First-principles data

Task: estimate the HSE06+D3 result for a free-standing 2D crystal of MoSSe (R3m, No. 160) (1 layer).
Answer: cleavage energy 0.34 J/m2

Task: estimate the DFT-r2SCAN result for Zr2FeZn (Cmmm).
Answer: calculated band gap 0.00 eV

Task: estimate the MACE-MPA-0 (machine-learned potential) result for Cu₃AgGa₄O₈ (R3̄m, No. 166).
Answer: energy of formation -1.43 eV/atom

Q: What does DFT-PBEsol give for an In_B center in Ga₂BP₃ (Cm, No. 8) (1 in 6)?
A: The calculated widest gap near the Fermi level is 0.899 eV and the calculated gap between filled and empty levels is 0.899 eV.

Q: What does DFT-PBEsol give for a thin film exposing the (001) face of La₅RuTe₄ (about 10 Å thick (on the ordered crystal's own axes), with Ir for the outermost Ru)?
A: The density of states within about 0.2 eV of the Fermi level is 0.885 states/eV per atom.

Q: What does DFT-r2SCAN give for a (001)-oriented AgIn₄ surface (I4/m, No. 87) (7.3 Å film) (remark: doubtful: the cell's symmetry or starting geometry may have kept it from a lower structure)?
A: The work function is 4.18 eV.

Q: What does DFT-PBEsol give for Ba₄AsBr₅ (Immm, No. 71)?
A: The energy of formation is -2.08 eV/atom.

Task: estimate the DFT-PBEsol result for a neutral V_Ge center in Sc₂RhGeSi (C2/m, No. 12) (30-atom cell, from the pure elements).
Answer: defect formation energy 3.24 eV

Q: What does rVV10 give for a Te_S center (site 1 of 4) in 6R-tantalum disulfide (1 in 16) (remark: doubtful: the cells may differ in a second way, such as a distortion that only some of them made, so their differences needn't come from the stated change)?
A: The density of states within about 0.4 eV of the Fermi level is 0.539 states/eV per atom.

Task: estimate the DFT-r2SCAN result for a neutral In_Ta center in Ta₃In (Pm3̄n, No. 223) (32-atom cell).
Answer: density of states within about 0.4 eV of the Fermi level 0.955 states/eV per atom

Q: What does DFT-r2SCAN give for Be substituting for Al in Ta2AlC MAX phase (P63/mmc) (12.5% Be)?
A: The lattice constant a is 3.072 Å, the lattice constant c is 13.86 Å, the mean distance from the doped site to its 12 nearest neighbours is 2.936 Å and the change in volume per atom is -0.688 %.

Task: estimate the DFT-HSE06 result for a (110)-oriented MgRh₂Al surface (P4/mmm, No. 123) (8.5 Å film).
Answer: calculated band gap 0.00 eV

Task: estimate the MACE-MPA-0 (machine-learned potential) result for chalcopyrite zinc germanium phosphide (I4̄2d, No. 122).
Answer: elastic constant C44 43.93 GPa, Poisson's ratio (Hill average) 0.304, longitudinal speed of sound in a polycrystal 5.452 km/s, transverse speed of sound in a polycrystal 2.892 km/s and elastic Debye temperature 351.1 K
In experiments on it, the Debye temperature is 428 K (chalcopyrite, calorimetric, 0 K value, low-temperature specific heat).

Task: estimate the DFT-PBEsol result for Cs₃RbRhO₄ (Cm, No. 8).
Answer: onset of strong absorption (10 per μm) 1.782 eV, reflectance at 589 nm 29.30 %, refractive index at 589 nm 2.272, extinction coefficient at 589 nm 1.466, refractive index at 193 nm 1.724 and extinction coefficient at 193 nm 1.021

Task: estimate the DFT-r2SCAN result for a Co_Ni center in Ti₂NiB₂ (P4/mbm, No. 127) (1 in 8).
Answer: density of states within about 0.4 eV of the Fermi level 0.551 states/eV per atom

Q: What does DFT-HSE06 give for Cs₂OsO₄ (I4̄2m, No. 121)?
A: The energy of formation is -1.29 eV/atom.

Task: estimate the DFT-r2SCAN result for a neutral Hᵢ center in TiMn₂Pt (P4/mmm, No. 123) (32-atom cell, from the pure elements).
Answer: defect formation energy -0.14 eV

Task: estimate the DFT (LDA) result for a neutral V_Sn center (4-fold site) in Ag₆Sn₅ (C2/m, No. 12) (33-atom cell).
Answer: density of states within about 0.4 eV of the Fermi level 0.358 states/eV per atom

Q: What does DFT-PBEsol give for a Bi_Mo center in W₃MoCrN₅ (P3m1, No. 156) (1 in 4)?
A: The density of states within about 0.4 eV of the Fermi level is 0.548 states/eV per atom, the spin polarisation near the Fermi level is -0.64 %, the net spin moment of the cell is 0.492 μB and the largest spin moment on one atom is 1.500 μB.

Task: estimate the vdW-DF3-opt1 result for a (101̄1)-oriented SrCa₈Bi₆ surface (R3̄, No. 148) (14.8 Å film).
Answer: calculated smallest direct gap 0.455 eV

Task: estimate the OFR2 result for a W_Mo center (site 2 of 3) in NbVMo₆ (P4/mmm, No. 123) (1 in 24) (remark: doubtful: it includes the strain energy of another functional's geometry).
Answer: substitution energy -0.06 eV

Task: estimate the rVV10 result for a sheet of BSe (Fmm2) (2 layers).
Answer: cleavage energy 0.36 J/m2

Task: estimate the DFT-r2SCAN result for wurtzite-stannite Cu₂MnGeS₄.
Answer: calculated widest gap near the Fermi level 0.776 eV and calculated gap between filled and empty levels 0.776 eV
In the lab, it shows a band gap of 1.9 eV.

Task: estimate the DFT-r2SCAN result for a Pd_Si center in K2NiF4-type dicalcium silicate (1 in 5).
Answer: substitution energy 8.37 eV